Simulation summary

We ran DFT-r2SCAN on a (1 0 0)-oriented orthorhombic SrIrIn6 surface (space group Pmma) (outermost layer 2 In, subsurface In and, on the other side, outermost layer In, subsurface SrIrIn2) and found that its γ_avg is 0.80 J m-2 and its mean tensile surface stress averaged over in-plane directions is 0.3 N/m.
We ran r²SCAN+rVV10 on a (1 0 1)-oriented tetragonal BaLa5Te8 surface (space group I-4) (outermost layer Te, subsurface La and 2 Te and, on the other side, outermost layer La, subsurface Te and Ba) and found that its γ_avg is 0.75 J m-2 and its mean tensile surface stress averaged over in-plane directions is 0.0 N/m.